First-principles data

Calculations on one impact of a neutral 50 eV Ar atom on F/Si(100)-(2×1) (two F per dimer, one on each atom) (incident along the surface normal, on a trajectory passing 1.28 Å from the F atom 1.5 Å above the top and 1.26 Å from the Si atom at the top, substrate at 0 K) with r2SCAN molecular dynamics (remark: one trajectory, not a mean) yield a kinetic energy of the remaining atoms at the end of the simulation (546 fs) of 9.33 eV, a potential energy change at the end of the simulation (546 fs) of 19.39 eV and an energy lost to the surrounding solid (modeled as damping) by the end of the simulation at 546 fs of 17.96 eV.
With r2SCAN molecular dynamics, we obtain for one impact of a neutral 35 eV Ar atom on single-layer WSe2 (at normal incidence, lateral offsets 0.51 Å from Se at the top and 1.48 Å from W 1.7 Å down from the top, surface at 0 K) (remark: one trajectory, not a mean) a kinetic energy of the remaining atoms at the end of the simulation (702 fs) of 7.25 eV, a potential energy change at the end of the simulation (702 fs) of 11.86 eV and an energy lost to the surrounding solid (modeled as damping) by the end of the simulation at 702 fs of 5.50 eV.